1. am-HfO$_{2}$ with a surface OH concentration of 6.7 per nm², surface Hf atom (bonded to 7 O; 3.3 Å below the surface's top heavy atom; one of 2 alike): r²SCAN on r²SCAN+rVV10 geometries (remark: one small patch, and a learned potential made the glass) ground-state partial charge on Hf from Bader analysis 2.63 e, net Bader charge of the core-ionized hafnium atom, core-hole charge included 2.76 e, peak-to-peak variation of the initial-state hafnium 4f7/2 shift among like atoms 0.06 eV